Within PBE+D3(BJ), Hf2Se3Te3Zr [Cm] is found to have a D(E) averaged from about 0.2 eV below to about 0.2 eV above EF of 0.215 states/eV per atom.
Within GFN1-xTB (tight binding), ordered MoS0.5Se1.5 [Pmn2_1] ((001)-plane biaxial strain: -0.8%) (remark: doubtful: it relaxed to a cell whose proportions differ from the given one's by over 8%) is found to have a harmonic mean of the directional hole effective masses of 1.457 m_e, a strain energy Es of 1.264 meV atom⁻¹ and a half-trace of the in-plane stress tensor (compression negative) of -1.318 GPa.